Calculated properties

CrNaF$_{6}$(001) surface in Fm$\bar{3}$m, no. 225, 12.2 Å thick film; DFT-LDA; net magnetic moment: 0.12 μB/atom
NiFe$_{7}$ in P4/mmm, no. 123; DFT (PBEsol); net magnetic moment: 2.18 μB/atom
CoMo$_{2}$B$_{2}$, (100)-oriented slab, t ≈ 11 Å, outermost Co atoms replaced with Fe; r2SCAN meta-GGA; net magnetic moment: 0.17 μB/atom
TmSb in Fm-3m; HSE06 hybrid DFT; net magnetic moment: 0.76 μB/atom
FeCr$_{4}$Nb$_{5}$(110) surface in P4/mmm, no. 123, 6.5 Å thick film; HSE06 hybrid DFT; net magnetic moment: 0.88 μB/atom
BiCu$_{2}$F$_{8}$ in C2/m, no. 12; rev-vdW-DF2; net magnetic moment: 0.23 μB/atom
PtMnGe(11$\bar{2}$0) surface in P$\bar{6}$m2, no. 187, 4.2 Å thick film; DFT (PBEsol); net magnetic moment: 1.30 μB/atom
CrTi$_{2}$CN$_{2}$ in Immm, no. 71; MS-B86bl; net magnetic moment: 0.40 μB/atom
TiMn$_{2}$Ag$_{2}$Se$_{6}$ in P$\bar{3}$1m, no. 162; MS1; net magnetic moment: 0.73 μB/atom
Ir$_{5}$Fe$_{4}$V$_{4}$(100) surface in I4/m, no. 87, 9.4 Å thick film; r2SCAN meta-GGA (remark: doubtful); net magnetic moment: 0.76 μB/atom
Fe$_{2}$P$_{2}$O$_{7}$ (iron(II) diphosphate) in P2$_{1}$/c, no. 14, (010)-oriented surface, 9.8 Å thick film; GAM; net magnetic moment: 0.73 μB/atom
IrCo, (010) film, about 8 Å thick ({0001} on the underlying hexagonal axes), with Ni for the outermost Co; r2SCAN meta-GGA; net magnetic moment: 0.81 μB/atom
Mo$_{2}$CuZnO$_{8}$ in P$\bar{1}$, no. 2; MS0; net magnetic moment: 0.08 μB/atom
Lu2V3O8 in C2/m; vdW-DF; net magnetic moment: 0.38 μB/atom
CoSrGe$_{2}$(11$\bar{2}$0) surface in R$\bar{3}$m, no. 166, 8.0 Å thick film; r2SCAN meta-GGA (remark: doubtful); net magnetic moment: 0.33 μB/atom
ordered Mn$_{2}$IrRh$_{2}$PtAl$_{0.5}$Ga$_{1.5}$ in Fmm2, no. 42; N12; net magnetic moment: 1.11 μB/atom
SnFeAg$_{2}$Se$_{2}$S$_{2}$ in Pc, no. 7; r2SCAN meta-GGA (remark: not the ground state); net magnetic moment: 0.50 μB/atom
Co$_{3}$Ta(0001) surface in P6$_{3}$/mmc, no. 194, 8.2 Å thick film; HSEsol; net magnetic moment: 0.60 μB/atom
Pt$_{7}$V(100) surface in I4/mmm, no. 139, 3.9 Å thick film; PBEsol+SOC; net magnetic moment: 0.00 μB/atom
Cs2MoOF5, (100) film, about 10 Å thick ({110} on the underlying cubic axes), with Br for the outermost F; vdW-DF-cx; net magnetic moment: 0.11 μB/atom
Rb2ReCl6 in Fm-3m, (111) surface, 17.2 Å film; HSE06 hybrid DFT (remark: not the ground state); net magnetic moment: 0.33 μB/atom
Ir$_{4}$Cr(001) surface in I4/m, no. 87, 3.8 Å thick film; r²SCAN+rVV10 (remark: doubtful); net magnetic moment: 0.20 μB/atom
PrBa$_{2}$SbO$_{6}$(10$\bar{1}$0) surface in R$\bar{3}$, no. 148, 3.5 Å thick film; DFT (PBEsol); net magnetic moment: 0.20 μB/atom
Co$_{2}$IrTi$_{3}$(10$\bar{1}$0) surface in P$\bar{3}$m1, no. 164, 3.7 Å thick film; BEEF-vdW; net magnetic moment: 0.00 μB/atom
Ni$_{4}$Ir in I4/m, no. 87; r2SCAN meta-GGA; net magnetic moment: 0.73 μB/atom
AlCu$_{3}$Ti$_{2}$(100) surface in Cmmm, no. 65, 4.1 Å thick film; r2SCAN meta-GGA; net magnetic moment: 0.52 μB/atom
MnNaRb$_{2}$F$_{6}$(100) surface in I4/mmm, no. 139, 5.9 Å thick film; DFT (PBEsol); net magnetic moment: 0.40 μB/atom
Co5Ga4Ge in P4/mmm, (110) surface, 8.0 Å film; r2SCAN meta-GGA (remark: doubtful); net magnetic moment: 0.10 μB/atom
CrSbS$_{3}$ (chromium antimony trisulfide) in Pnma, no. 62, (001)-oriented surface, 18.8 Å thick film; HSE06 hybrid DFT; net magnetic moment: 0.60 μB/atom
TbAgTe2 in P-421m, (100) surface, 3.5 Å film; r2SCAN meta-GGA (remark: not the ground state); net magnetic moment: 1.50 μB/atom
VMgN$_{2}$(11$\bar{2}$0) surface in R$\bar{3}$m, no. 166, 5.8 Å thick film; r²SCAN+D3(BJ)-ATM; net magnetic moment: 0.25 μB/atom
UGeTe in I4/mmm; HSE06 hybrid DFT; net magnetic moment: 0.68 μB/atom